First-principles data

| compound | space group | method | remark | result |
|---|---|---|---|---|
| BiSbTe4 | C2/m | PBE | doubtful: it includes the strain energy of another functional's geometry | heat of formation -0.04 eV per atom |
| B8N7P | Pm | PBE | doubtful: the average over energy may be far from the value at the Fermi level itself, and can even change the other way | DOS within ~0.4 eV of E_F 0.004 states/eV per atom |